With r2SCAN+rVV10 shifted to the HSE06 gap, we obtain for C11H9F2N3O2 (P21) a lowest photon energy with direct absorption coefficient α_dir ≥ 1 μm⁻¹ of 5.15 eV, a theoretical offset of the absorption onset above the band gap of 0.01 eV, a lowest photon energy with direct absorption coefficient α_dir ≥ 10 μm⁻¹ of 5.49 eV, an α_dir(589 nm) of 0.00 per μm and an ideal solar cell efficiency for a 0.5 μm thick absorber with direct absorption only of 0.0 %. Calculations on ZnRbI3 (Cmc2_1, #36) with r2SCAN+rVV10 shifted to the HSE06 gap yield a lowest photon energy with direct absorption coefficient α_dir ≥ 1 μm⁻¹ of 4.12 eV, a theoretical offset of the absorption onset above the band gap of 0.06 eV, a lowest photon energy with direct absorption coefficient α_dir ≥ 10 μm⁻¹ of 4.47 eV, an α_dir(589 nm) of 0.00 per μm and an ideal solar cell efficiency for a 0.5 μm thick absorber with direct absorption only of 0.0 %. With r2SCAN shifted to the HSE06 gap, we obtain for MgLa2SiO6 (R-3, #148) a lowest photon energy with direct absorption coefficient α_dir ≥ 1 μm⁻¹ of 5.78 eV, a theoretical offset of the absorption onset above the band gap of 0.37 eV, a lowest photon energy with direct absorption coefficient α_dir ≥ 10 μm⁻¹ of 6.10 eV, an α_dir(589 nm) of 0.00 per μm and an ideal solar cell efficiency for a 0.5 μm thick absorber with direct absorption only of 0.0 %. With r2SCAN+U shifted to the HSE06 gap, we obtain for CoYF7 (P2_1/c, #14) a lowest photon energy with direct absorption coefficient α_dir ≥ 1 μm⁻¹ of 3.60 eV, a theoretical offset of the absorption onset above the band gap of 0.05 eV, a lowest photon energy with direct absorption coefficient α_dir ≥ 10 μm⁻¹ of 4.19 eV, an α_dir(589 nm) of 0.00 per μm and an ideal solar cell efficiency for a 0.5 μm thick absorber with direct absorption only of 0.8 %. With r2SCAN shifted to the HSE06 gap, we obtain for K2Ta4O11 (R-3c) a lowest photon energy with direct absorption coefficient α_dir ≥ 1 μm⁻¹ of 5.06 eV, a theoretical offset of the absorption onset above the band gap of 0.17 eV, a lowest photon energy with direct absorption coefficient α_dir ≥ 10 μm⁻¹ of 5.25 eV, an α_dir(589 nm) of 0.00 per μm and an ideal solar cell efficiency for a 0.5 μm thick absorber with direct absorption only of 0.0 %. With r2SCAN shifted to the HSE06 gap, we obtain for GaMgF5 (C222_1, #20) a lowest photon energy with direct absorption coefficient α_dir ≥ 1 μm⁻¹ of 8.45 eV, a theoretical offset of the absorption onset above the band gap of 0.11 eV, a lowest photon energy with direct absorption coefficient α_dir ≥ 10 μm⁻¹ of 9.04 eV, an α_dir(589 nm) of 0.00 per μm and an ideal solar cell efficiency for a 0.5 μm thick absorber with direct absorption only of 0.0 %. With r2SCAN+rVV10 shifted to the HSE06 gap, we obtain for C8H10Cd2N4O10S (P-1) a lowest photon energy with direct absorption coefficient α_dir ≥ 1 μm⁻¹ of 5.23 eV, a theoretical offset of the absorption onset above the band gap of 0.05 eV, a lowest photon energy with direct absorption coefficient α_dir ≥ 10 μm⁻¹ of 5.24 eV, an α_dir(589 nm) of 0.00 per μm and an ideal solar cell efficiency for a 0.5 μm thick absorber with direct absorption only of 0.0 %. With r2SCAN shifted to the HSE06 gap, we obtain for NpPrBaO6 (P-31c, #163) (remark: 4f levels left out) a lowest photon energy with direct absorption coefficient α_dir ≥ 1 μm⁻¹ of 3.36 eV, a theoretical offset of the absorption onset above the band gap of 0.16 eV, a lowest photon energy with direct absorption coefficient α_dir ≥ 10 μm⁻¹ of 4.27 eV, an α_dir(589 nm) of 0.00 per μm and an ideal solar cell efficiency for a 0.5 μm thick absorber with direct absorption only of 1.7 %. With r2SCAN shifted to the HSE06 gap, we obtain for K3CsSb2O5 (Cm, #8) a lowest photon energy with direct absorption coefficient α_dir ≥ 1 μm⁻¹ of 4.12 eV, a theoretical offset of the absorption onset above the band gap of 0.05 eV, a lowest photon energy with direct absorption coefficient α_dir ≥ 10 μm⁻¹ of 4.27 eV, an α_dir(589 nm) of 0.00 per μm and an ideal solar cell efficiency for a 0.5 μm thick absorber with direct absorption only of 0.0 %. With r2SCAN shifted to the HSE06 gap, we obtain for KAcSe2O6 (R-3, #148) a lowest photon energy with direct absorption coefficient α_dir ≥ 1 μm⁻¹ of 6.02 eV, a theoretical offset of the absorption onset above the band gap of 0.32 eV, a lowest photon energy with direct absorption coefficient α_dir ≥ 10 μm⁻¹ of 6.04 eV, an α_dir(589 nm) of 0.00 per μm and an ideal solar cell efficiency for a 0.5 μm thick absorber with direct absorption only of 0.0 %. With r2SCAN+rVV10 shifted to the HSE06 gap, we obtain for RbNdSe2 (R-3m) (remark: 4f levels left out) a lowest photon energy with direct absorption coefficient α_dir ≥ 1 μm⁻¹ of 3.26 eV, a theoretical offset of the absorption onset above the band gap of 0.61 eV, a lowest photon energy with direct absorption coefficient α_dir ≥ 10 μm⁻¹ of 3.37 eV, an α_dir(589 nm) of 0.00 per μm and an ideal solar cell efficiency for a 0.5 μm thick absorber with direct absorption only of 1.9 %. Calculations on NaLi2CeCl6 (R3) with r2SCAN+U shifted to the HSE06 gap yield a lowest photon energy with direct absorption coefficient α_dir ≥ 1 μm⁻¹ of 6.38 eV, a theoretical offset of the absorption onset above the band gap of 1.53 eV, a lowest photon energy with direct absorption coefficient α_dir ≥ 10 μm⁻¹ of 7.73 eV, an α_dir(589 nm) of 0.00 per μm and an ideal solar cell efficiency for a 0.5 μm thick absorber with direct absorption only of 0.0 %.